DFT results

CuCo2As2O8 [P1] by DFT (r2SCAN) -> magnetic moment per atom 0.00 μ_B/atom